| Formula | Symmetry | System | Method | Mg–Mg separation in the most stable configuration found [angstrom] |
|---|---|---|---|---|
| Cu | Fm3̄m | pair of Mg atoms, each substituting for Cu,, supercell with 108 lattice sites | r2SCAN | 3.54 |